Computed values

Calculations on Ti2SnPtSe8 (C2/m, #12) with r²SCAN+D3(BJ) yield an E_f of -0.81 eV atom⁻¹.
Calculations on TiRu4Ge3 (I4/mmm) with r²SCAN+SOC yield an electronic density of states near the Fermi level (within about 0.2 eV) of 0.132 states/eV per atom.
With WC, we obtain for a Pb dopant on a Ba site (Pb_Ba) (6-fold site) in Ba3MoO6 (C2/m, #12) (1 out of 12) (remark: doubtful: it includes the strain energy of another functional's geometry) an energy of substitution of 3.57 eV.
With r2SCAN, we obtain for a neutral H interstitial (H_i) in CaPdIn (P31m, #157) (27-atom supercell) a maximum atomic displacement in the host lattice of 0.118 Å.
With r2SCAN, we obtain for Sc2InAlC (P4/mmm, #123) an a-axis length of 4.609 Å and a unit cell dimension c of 4.003 Å.
With BEEF-vdW, we obtain for a Th2Pd2In(100) slab (P4/mbm, #127) (slab thickness = 11.7 Å) (remark: doubtful: it includes the strain energy of another functional's geometry) a γ_surf of 1.48 J/m^2.
Calculations on Au3Sn2Bi2 (C2/m, #12) with PBEsol yield an E_f of -0.11 eV atom⁻¹.
With HISS, we obtain for a Si dopant on a Ge site (Si_Ge) (site 4 of 4) in gadolinium digermanate (Gd2Ge2O7) (P1, #1) (1 out of 8) a calculated maximum gap around the Fermi energy of 6.561 eV, a calculated HOMO-LUMO gap of 6.561 eV, a M_tot per cell of 56 μ_B and a maximum site-projected spin moment of 6.937 μ_B.
With MACE-MPA-0 (machine-learned potential), we obtain for V2Fe5Pt (C222, #21) an E_f of -0.11 eV atom⁻¹.
Calculations on an Au dopant on a Ni site (Au_Ni) in HfCoNiSi3 (R3m, #160) (1 out of 4) with HSE06 yield an electronic density of states near the Fermi level (within about 0.4 eV) of 0.268 states/eV per atom.
With HSE06, we obtain for a Li dopant on a Zn site (Li_Zn) (next to 5 Pd, 1 Ti and 8 Zn) in TiPd2Zn3 (P4mm, #99) (1 out of 12) an electronic density of states near the Fermi level (within about 0.4 eV) of 0.338 states/eV per atom, an electron spin polarization in an energy window around E_F of 9.08 % and a maximum site-projected spin moment of 0.803 μ_B.
Calculations on a Ni dopant on an Al site (Ni_Al) (site 3 of 3) in Ag4Al3 (I4mm, #107) (1 out of 15) with r2SCAN (remark: doubtful) yield an electronic density of states near the Fermi level (within about 0.4 eV) of 0.289 states/eV per atom.